Simulation summary

Compound & Case & Functional & Remark & Result \\
\hline
reaction Mo((CH3)3CN)2(N(CH3)2)2* → Mo((CH3)3CN)(N(CH3)2)2* + (CH3)3CN* on Mo(110) precovered with 2.3 (CH3)3CN per nm² & A = 1.75 nm² & harmonic transition-state theory on r2SCAN+rVV10//rev-vdW-DF2 & the same calculation in rev-vdW-DF2 missed its lab check on clean surfaces' barriers; may be too fast, as any rise to the separated fragments isn't counted & base-10 logarithm of the forward reaction rate constant in s⁻¹ at 200 °C 4.0; base-10 logarithm of the forward reaction rate constant in s⁻¹ at 300 °C 5.5; base-10 logarithm of the forward reaction rate constant in s⁻¹ at 400 °C 6.5; log10 γ (reaction probability per gas-phase collision with the surface, no blocking by the layer, 300 °C) -0.2 \\
CCC(CH$_{2}$)CO* → CH$_{2}$CCC* + CO* on Ru(10$\bar{1}$5) & - & harmonic transition-state theory on r2SCAN+rVV10//rev-vdW-DF2 & the same calculation in rev-vdW-DF2 missed its lab check on barriers & base-10 logarithm of the forward reaction rate constant in s⁻¹ at 200 °C 3.4; base-10 logarithm of the forward reaction rate constant in s⁻¹ at 300 °C 5.3; base-10 logarithm of the forward reaction rate constant in s⁻¹ at 400 °C 6.6; log10 k$_{b}$ (s⁻¹ per site, unit coverages) at 300 °C 0.1 \\
MoO(HCl)NCl$_{2}$* → MoONCl$_{2}$* + HCl* on the Mo/N-terminated β-Mo$_{2}$N(001) surface & - & harmonic transition-state theory on optB88-vdW//rev-vdW-DF2 & the same calculation in rev-vdW-DF2 missed its lab check on barriers; the surface itself rearranges; only an estimate, as no saddle converged & base-10 logarithm of the forward reaction rate constant in s⁻¹ at 200 °C -16.9; base-10 logarithm of the forward reaction rate constant in s⁻¹ at 300 °C -11.6; base-10 logarithm of the forward reaction rate constant in s⁻¹ at 400 °C -7.9; log10 k$_{b}$ (s⁻¹ per site, unit coverages) at 300 °C -14.3 \\
decomposition of surface-bound CCHCHCCHCHC to surface-bound CCHCHCCHCC and hydrogen adatom on Rh(211) & - & harmonic transition-state theory on optB88-vdW//rev-vdW-DF2 & the same calculation in rev-vdW-DF2 missed its lab check on barriers & base-10 logarithm of the forward reaction rate constant in s⁻¹ at 200 °C 0.8; base-10 logarithm of the forward reaction rate constant in s⁻¹ at 300 °C 3.0; base-10 logarithm of the forward reaction rate constant in s⁻¹ at 400 °C 4.6; log10 k$_{b}$ (s⁻¹ per site, unit coverages) at 300 °C 8.0 \\
reaction Cu(hfac)2* → Cu(CF3C(O)CC(CF3)O)(hfac)* + H* on Al-terminated θ-CuAl2(001) precovered with 2.7 CH3 per nm² & 1.83 nm² cell, hfac: hexafluoroacetylacetonate & harmonic transition-state theory on rev-vdW-DF2 & this method missed its lab check on clean surfaces' barriers; the surface itself rearranges; it may split as it lands; the barrier may be too high, as the path starts above the reactants' lowest state; may be too fast, as any rise to the separated fragments isn't counted & base-10 logarithm of the forward reaction rate constant in s⁻¹ at 200 °C -12.4; base-10 logarithm of the forward reaction rate constant in s⁻¹ at 300 °C -7.9; base-10 logarithm of the forward reaction rate constant in s⁻¹ at 400 °C -4.8 \\
surface dissociation step NH$_{3}$* + * → NH$_{2}$* + H* on N/Ti-terminated TiN(100) & - & harmonic transition-state theory on r2SCAN+rVV10//rev-vdW-DF2 & the same calculation in rev-vdW-DF2 missed its lab check on barriers & base-10 logarithm of the forward reaction rate constant in s⁻¹ at 200 °C 2.7; base-10 logarithm of the forward reaction rate constant in s⁻¹ at 300 °C 4.3; base-10 logarithm of the forward reaction rate constant in s⁻¹ at 400 °C 5.4; log10 k$_{b}$ (s⁻¹ per site, unit coverages) at 300 °C 7.7; log10 of the reactive sticking probability at 300 °C -3.4 \\
cyclo[CH$_{2}$CH$_{2}$CH$_{2}$CH$_{2}$CH$_{2}$]* → cyclo[CH$_{2}$CH$_{2}$CH$_{2}$CH$_{2}$CH]* + H* on the Si-terminated (111) surface of CoSi$_{2}$ & - & harmonic transition-state theory on rev-vdW-DF2 & this method missed its lab check on barriers & base-10 logarithm of the forward reaction rate constant in s⁻¹ at 200 °C 1.9; base-10 logarithm of the forward reaction rate constant in s⁻¹ at 300 °C 3.6; base-10 logarithm of the forward reaction rate constant in s⁻¹ at 400 °C 4.8; log10 k$_{b}$ (s⁻¹ per site, unit coverages) at 300 °C 2.8; log10 of the reactive sticking probability at 300 °C -8.9 \\
reaction cyclo[CCCHCHCH]* → CCHCHCHC* on Si/Ti-terminated C54-TiSi2(131) (axes a < b < c) & - & harmonic transition-state theory on RPBE//rev-vdW-DF2 & - & base-10 logarithm of the forward reaction rate constant in s⁻¹ at 200 °C -2.9; base-10 logarithm of the forward reaction rate constant in s⁻¹ at 300 °C 0.0; base-10 logarithm of the forward reaction rate constant in s⁻¹ at 400 °C 2.0; log10 k$_{r}$ (s⁻¹) for the reverse reaction at 300 °C 4.2 \\
elementary step cyclo[CH(SiH$_{3}$)CHCHCHCH]* → C5H5* + SiH$_{3}$* on hexagonal MoSi$_{2}$(10$\bar{1}$1) (Si termination) & - & harmonic transition-state theory on rev-vdW-DF2 & this method missed its lab check on barriers; the surface itself rearranges & base-10 logarithm of the forward reaction rate constant in s⁻¹ at 200 °C -2.4; base-10 logarithm of the forward reaction rate constant in s⁻¹ at 300 °C 0.2; base-10 logarithm of the forward reaction rate constant in s⁻¹ at 400 °C 2.1; log10 k$_{b}$ (s⁻¹ per site, unit coverages) at 300 °C -2.6; log10 of the reactive sticking probability at 300 °C -7.8 \\
surface dissociation step CH$_{2}$* + * → CH* + H* on Al/Sc-terminated Al$_{3}$Sc(111) & - & harmonic transition-state theory on r2SCAN+rVV10//rev-vdW-DF2 & the same calculation in rev-vdW-DF2 missed its lab check on barriers & base-10 logarithm of the forward reaction rate constant in s⁻¹ at 200 °C 0.0; base-10 logarithm of the forward reaction rate constant in s⁻¹ at 300 °C 2.3; base-10 logarithm of the forward reaction rate constant in s⁻¹ at 400 °C 4.0; log10 k$_{b}$ (s⁻¹ per site, unit coverages) at 300 °C 4.6 \\
Ir(CO)$_{4}$* → Ir(CO)$_{3}$* + CO* on Ir(111) & - & harmonic transition-state theory on r2SCAN+rVV10//rev-vdW-DF2 & the same calculation in rev-vdW-DF2 missed its lab check on barriers; a ligand is bound by another atom than usual & base-10 logarithm of the forward reaction rate constant in s⁻¹ at 200 °C 12.1; base-10 logarithm of the forward reaction rate constant in s⁻¹ at 300 °C 12.3; base-10 logarithm of the forward reaction rate constant in s⁻¹ at 400 °C 12.4 \\